Simulation summary

Compound  Symmetry  Case  Functional  Lowest zone-center optical phonon frequency (negative if imaginary) [cm⁻¹]
delta′-NbN  P63/mmc  -  PET-OMat-S (machine-learned potential)  160.0
Ge2 S1 Se1  -  nanosheet, +2% in-plane biaxial strain  WC  70.77